WO2(OH)-OWO2OH + HF2⁻ + NH4⁺ reaction (aqueous, W-O cleavage, WO3 cluster model), 3 further explicit waters, etchant at 1 mol/L, its parts already together, an alternative to the lowest path found, a path on which the metal first binds the new group by ωB97M-V/C-PCM//B3LYP-D4 (remark: this method missed its lab check; the metal has fewer neighbors than in many solids, so may react far more easily than its film; the metal may hold too few waters; ωB97M-V's barriers on metals are below measured ones; forms with a further bridge, which can be much lower, were left out) => Gibbs energy barrier at 25 °C (largest rise from the reactants or any minimum reached first) 63.9 kJ/mol
Zr–O bond-breaking reaction of Zr(OH)3-OZr(OH)3 (ZrO2 cluster model) in water with NH2OH as the O-nucleophile, 3 further explicit waters, etchant at 1 mol/L, direct path with no adduct by ωB97M-V/C-PCM//B3LYP-D4 (remark: this method missed its lab check; the metal has fewer neighbors than in many solids, so may react far more easily than its film; the metal may hold too few waters; ωB97M-V's barriers on metals are below measured ones; forms with a further bridge, which can be much lower, were left out) => Gibbs energy barrier at 25 °C (largest rise from the reactants or any minimum reached first) 68.5 kJ/mol, log10 of the Eyring rate per bond in s⁻¹ (25 °C, 1 mol/L of etchant) 0.8
Ge–O scission by HF(aq) + H3O⁺(aq) in the GeF3-OSiH3 cluster representing the oxide of SiGe, 3 further explicit waters, etchant at 1 mol/L, its parts already together, associative path by ωB97M-V/SMD//B3LYP-D4 (remark: this method missed its lab check; rough, as its top isn't a saddle) => Gibbs energy barrier at 25 °C (largest rise from the reactants or any minimum reached first) 41.9 kJ/mol, log10 of the Eyring rate per bond in s⁻¹ (25 °C, 1 mol/L of preassociated etchant) 5.4
the aqueous cleavage of the Si-O bond of Si(CH3)(OH)2-OH (a cluster model of a low-k organosilicate) by HF2⁻, 3 further explicit waters, etchant at 1 mol/L, associative path by PBE0-D3(BJ)/SMD//B3LYP-D4 (remark: this method missed its lab check) => Gibbs energy barrier at 25 °C (largest rise from the reactants or any minimum reached first) 68.1 kJ/mol, log10 of the Eyring rate per bond in s⁻¹ (25 °C, 1 mol/L of etchant) 0.9
aqueous cleavage of the Si-O bond of Si(CH(CH3)2)(OH)2-OSiH3 (a cluster model of a low-k film or a silane's monolayer) by water, 3 further explicit waters, in pure water, associative path by ωB97M-V/C-PCM//B3LYP-D4 (remark: this method missed its lab check) => Gibbs energy barrier at 25 °C (largest rise from the reactants or any minimum reached first) 117.4 kJ/mol, log10 of the Eyring rate per bond in s⁻¹ (25 °C, in pure water) -7.8
Ge(OH)3-OGe(OH)3 + HF2⁻ + NH4⁺ reaction (aqueous, Ge-O cleavage, GeO2 cluster model), 3 further explicit waters, etchant at 1 mol/L, its parts already together, associative path by PBE0-D3(BJ)/SMD//B3LYP-D4 (remark: this method missed its lab check) => Gibbs energy barrier at 25 °C (largest rise from the reactants or any minimum reached first) 22.0 kJ/mol, log10 of the Eyring rate per bond in s⁻¹ (25 °C, 1 mol/L of preassociated etchant) 8.9
neutral aqueous hydrolysis of Si(OH)3–OSi(OH)3 (a cluster mimicking SiO2) at the Si–O bond, no further explicit waters, etchant at 1 mol/L, associative path by PBE0-D3(BJ)/SMD//B3LYP-D4 (remark: this method missed its lab check) => Gibbs energy barrier at 25 °C (largest rise from the reactants or any minimum reached first) 134.2 kJ/mol, log10 of the Eyring rate per bond in s⁻¹ (25 °C, in pure water) -10.7
the aqueous cleavage of the Si-N bond of Si(OH)3-N(SiH3)2 (a cluster model of silicon nitride) by HF2⁻ with NH4⁺, 3 further explicit waters, etchant at 1 mol/L, its parts already together, associative path by ωB97M-V/C-PCM//B3LYP-D4 (remark: this method missed its lab check; ωB97M-V's Si-N barriers are far below those from measured etch rates) => Gibbs energy barrier at 25 °C (largest rise from the reactants or any minimum reached first) 65.6 kJ/mol, log10 of the Eyring rate per bond in s⁻¹ (25 °C, 1 mol/L of preassociated etchant) 1.3
aqueous cleavage of the Ge-Ge bond of Ge(GeH3)(OH)2-GeH3 (a cluster model of germanium) by two HF, 3 further explicit waters, etchant at 1 mol/L, its parts already together, an alternative to the lowest path found, direct path with no adduct by ωB97M-V/SMD//B3LYP-D4 (remark: this method missed its lab check; ωB97M-V's barriers for Ge and SiGe are far above those from measured etch rates) => Gibbs energy barrier at 25 °C (largest rise from the reactants or any minimum reached first) 147.0 kJ/mol
Ge-Si bond oxidation by H2O2 + F⁻ (aqueous, SiGe cluster model GeH2(SiH3)-SiH3), 3 further explicit waters, etchant at 1 mol/L, its parts already together, an alternative to the lowest path found, multistep oxidation by PBE0-D3(BJ)/SMD//B3LYP-D4 (remark: this method missed its lab check; ωB97M-V's barriers for Ge and SiGe are far above those from measured etch rates) => Gibbs energy barrier at 25 °C (largest rise from the reactants or any minimum reached first) 91.0 kJ/mol
aqueous YCl2(H2O)-OY(OH)2(H2O) + OH⁻ reaction (Y–O cleavage, Y2O3 cluster model), 3 further explicit waters, etchant at 1 mol/L, hydrolysis by ωB97M-V/SMD//B3LYP-D4 (remark: this method missed its lab check; rough, as its top isn't a saddle; the metal has fewer neighbors than in many solids, so may react far more easily than its film; the metal may hold too few waters; ωB97M-V's barriers on metals are below measured ones; forms with a further bridge, which can be much lower, were left out) => Gibbs energy barrier at 25 °C (largest rise from the reactants or any minimum reached first) 56.6 kJ/mol, log10 of the Eyring rate per bond in s⁻¹ (25 °C, 1 mol/L of etchant) 2.9
aqueous oxidation of the Si-H bond of Si(OSiH3)3-H (a cluster model of silicon's native oxide) by H2O2 with H3O⁺, 3 further explicit waters, etchant at 1 mol/L, its parts already together, an alternative to the lowest path found, one-step oxidation by LC-ωPBE-D3(BJ)/SMD//B3LYP-D4 (remark: this method missed its lab check) => Gibbs energy barrier at 25 °C (largest rise from the reactants or any minimum reached first) 149.4 kJ/mol